Simulation summary

## reaction Rh(cod)(Cp)* → Rh(cyclo[CCHCHCHCH])(cod)* + H* on Rh(111) precovered with 7.6 CO per nm², 1.57 nm² cell, cod: 1,5-cyclooctadiene
r2SCAN+rVV10//rev-vdW-DF2 results
remark: the same calculation in rev-vdW-DF2 missed its lab check on clean surfaces' barriers; the slab's lower magnetic state isn't used
activation barrier from the adsorbed reactant: 1.00 eV
energy of the transition state less that on the clean surface, both relative to the gas: -0.55 eV